Calculated properties

At the DFT (PBE) level, a neutral missing nitrogen atom (site 3 of 3) in HfZr$_{2}$N$_{3}$ (P-3m1) (36 atoms per supercell, pure elements as reference) shows a defect formation energy of 3.05 eV.
At the vdW-DF-C09 level, a 2D sheet of LaTe$_{3}$ (Cmcm) (2 ML) (remark: doubtful) shows a cleavage energy of 0.63 J/m2.
According to DFT (LDA), Ag$_{2}$F (P-3m1) has a density of states within about 0.4 eV of the Fermi level of 0.118 states/eV per atom.
At the RPBE level, a 2D sheet of AsN (Cmc2$_{1}$) (3 ML) shows an ionization energy of 4.82 eV.
According to DFT (PBEsol), Si substituting for As in GaAlPAs (P3m1) (1 in 9) has a calculated widest gap near the Fermi level of 0.837 eV and a calculated gap between filled and empty levels of 0.000 eV.
According to DFT (PBEsol), CuIn2PS2 (I-4m2) has a lattice constant a of 4.016 Å and a lattice constant c of 16.59 Å.
According to DFT (r2SCAN), Ag2NbAsO6 (R32) (remark: doubtful: the cell and its end members may not have kept one structure) has an energy of mixing from AgAsO3 and AgNbO3 in the R-3c structure of 29.07 meV/atom.
According to rev-vdW-DF2, ordered GeS$_{0.5}$Se$_{0.25}$Te$_{0.25}$ (Pm) (remark: doubtful: the gap is so narrow that the bands may be inverted) has a mean electron mass of 0.15 m_e.